Simulation summary

Task: estimate the PET-MAD, anharmonic (SCPH), on a structure that the potential relaxed and DFT didn't result for rhombohedral YBi<sub>3</sub>O<sub>6</sub> (R-3) (temperature: 300).
Answer: lowest static frequency in the superlattice at 300 K by SCPH in a learned potential -55 cm⁻¹, static frequency of the softest mode that doubles the cell at 300 K by SCPH in a learned potential -55 cm⁻¹, static frequency of the lowest optical mode at Γ, if it's polar, at 300 K by SCPH in a learned potential 43 cm⁻¹, anharmonicity σ, with zero-point motion, at 300 K by SCPH in a learned potential 0.35 and anharmonicity σ, without zero-point motion, at 300 K by SCPH in a learned potential 0.35